Crystal; Space group; Case; Theory; Remark; Result
Zn4Rh5Si; P4/mmm; (110)-oriented surface, 4.2 Å film; r²SCAN; -; work function 4.8 eV
CuScOS; P4/nmm; (100)-oriented surface, 3.6 Å film; r²SCAN; -; electron affinity 3.1 eV
Hf2Au3; -; (110) film, about 7 Å thick, with Hg for the outermost Au; HSE; -; work function 4.3 eV
AlRu2Sc8; Cm; substitutional W impurity at the Sc site (5-fold site), 1 in 24; r²SCAN; -; "lattice constant a 8.032 Å; lattice constant b 14.60 Å; lattice constant c 4.816 Å; mean distance from the doped site to its 5 nearest neighbours 2.838 Å; change in volume per atom -1.383 %"
Ba2OsInO6; Fm-3m; Rb substituting for Ba, 1 in 6; r2SCAN+D3(BJ); not the ground state; "net spin moment of the cell 8 μB; largest spin moment on one atom 1.479 μB"
LiNbO2; P63/mmc; Na substituting for Nb, 1 in 8; AM05; doubtful: the moment doesn't fit the electron count, so bands are partly filled on this k-mesh; "calculated widest gap near the Fermi level 0.250 eV; calculated gap between filled and empty levels 0.000 eV"
MoTa6; I4/mmm; -; r²SCAN; -; "lattice constant a 3.275 Å; lattice constant c 23.05 Å; density 15.88 g/cm³; mean distance to the nearest neighbour 2.824 Å; shortest distance between two atoms 2.792 Å"
wurtzite-derived Zn2PN3; -; substitutional Pt impurity at the Zn site, 1 in 12; GGA-PBEsol; -; substitution energy 4.1 eV
AlAuLu; P31m; -; TM; -; density of states within about 0.4 eV of the Fermi level 0.490 states/eV per atom
trirutile-type Bi2MgO6; -; substitutional Fe impurity at the Bi site, 1 in 8; GGA-PBEsol; -; "net spin moment of the cell 3.074 μB; largest spin moment on one atom 2.147 μB"
Al2GaPdLa; Imm2; (100)-oriented surface, 8.6 Å film; r²SCAN; -; "mean distance to the nearest neighbour 2.650 Å; distance between the film's outermost nuclei 6.699 Å; shortest distance between two atoms 2.445 Å"
Au3Ni5Co2Fe2; Cm; -; GGA-PBEsol; -; volume 12 Å³/atom
La4Fe4Si3Ge5; Cm; -; GGA-PBEsol; -; volume 18 Å³/atom
Mg6RhIn2; P31m; Ga substituting for In, 1 in 12; HSE; doubtful; density of states within about 0.4 eV of the Fermi level 0.321 states/eV per atom
Ta4RhCo; P4/mcc; (101) surface, 7.8 Å film; optPBE-vdW; doubtful: it includes the strain energy of another functional's geometry; surface energy 2.7 J/m2
CoMoSi; F-43m; substitutional Al impurity at the Co site, 1 in 8; GGA-PBEsol; -; largest spin moment on one atom 0.000 μB